Computed values

According to r2SCAN with HSE06 band edges, Ga vacancy in Ag2InGaO4 in P-3m1 (in equilibrium with the phases into which the crystal would decompose) (remark: further charges may be stable) has a formation energy E_f of the defect with charge +1 for a Fermi level at the top of the valence band of 4.75 eV, a formation energy E_f of the defect with charge -1 for a Fermi level at the top of the valence band of 5.72 eV, a formation energy E_f of the defect with charge -2 for a Fermi level at the top of the valence band of 6.24 eV and a formation energy E_f of the defect with charge -3 for a Fermi level at the top of the valence band of 7.52 eV.
At the r2SCAN+rVV10 level, a (110)-oriented surface of Ba₃P₂ (barium phosphide) in I4̄2d (outermost layer a half layer of Ba, subsurface Ba₂P₂, P, Ba, 2 P, Ba, P, Ba₂P₂, 6 Ba and Ba₂P₂, from the bulk band edges) shows an ionization potential (IP) of 2.6 eV.
At the r2SCAN with HSE06 band edges level, a Si-for-Sb substitution (Si_Sb) in ScGeSbO₆ in P4₂nm (in the growth that favours it most) (remark: further charges may be stable) shows a formation energy E_f of the defect with charge +1 for a Fermi level at the top of the valence band of 3.62 eV, a formation energy E_f of the defect with charge 0 for a Fermi level at the top of the valence band of 3.02 eV and a formation energy E_f of the defect with charge -1 for a Fermi level at the top of the valence band of 4.17 eV.
According to DFT-r2SCAN, a (103)-oriented surface of intermetallic CoPd₃Cu₂ in P4/mmm (outermost layer CoPd₃Cu₂, subsurface CoPd₃Cu₂) has a half the trace of the surface stress tensor (tensile positive) of 2.1 N/m.